Within r2SCAN+rVV10, Rb3Bi2Cl9 (P321, No. 150) is found to have a computed E_gap of 3.5 eV.